Calculated properties

initially clean m-HfO₂(1̄11) after O → 2 Br exchange at 0.8 O sites per nm², A = 1.31 nm² per surface cell
functional: r2SCAN+rVV10
remark: from a provisional projection
arithmetic mean of the Br-Hf ICOHP over added Br atoms bonded to 2 Hf: -2.66 eV
avg. Br-Hf bond order from ICOBI, added Br on 2 Hf: 0.45